Simulation summary

At the RPBE//r2SCAN+rVV10 level, bare Mo(100) following fluorine adsorption, 2.5 × 10¹⁴ cm⁻² F added (surface unit cell of 0.79 nm²) (remark: r2SCAN+rVV10 missed its lab check on level shifts; r2SCAN+rVV10's magnetism here may be an artefact) shows a change in work function from the unmodified surface of 0.43 eV.